With r2SCAN+rVV10 on rescaled rev-vdW-DF2 geometries, we obtain for W(100) with one W atom 4.6 Å below the surface replaced by I (remark: the same calculation in rev-vdW-DF2 missed its lab check on pure metals) a substitution energy (I taken from gaseous HI minus ½ H2, W returned to solid W) of 5.77 eV.